Simulation summary

With DFT-r2SCAN, we obtain for the point defect Mo$_{\mathrm{Pd}}$ (site 1 of 2) in Pd$_{4}$PtSe$_{8}$ [R$\bar{3}$m] (doped with 25% molybdenum) a lattice constant a of 7.228 Å, a lattice constant c of 18.15 Å and a relative change in volume per atom of -2.925 %.